LDA run on GaClBrI (P21/m, #11) finished: average volume per atom = 31.6 A^3/atom
sX-LDA run on ZrAuGa (P63mc, #186) (remark: doubtful: it includes the strain energy of another functional's geometry) finished: energy per atom referenced to the F-43m structure = -89.86 meV per atom
rVV10 run on InGeTe (R-3m, #166) (remark: without LO-TO splitting) finished: highest-frequency Γ mode without LO–TO splitting = 228 cm^-1
GGA-PBEsol run on ordered Hf0.5Zr0.5TiAs (I4mm, #107), under 5 GPa finished: density of states within about 0.2 eV of the Fermi energy = 0.486 states/eV per atom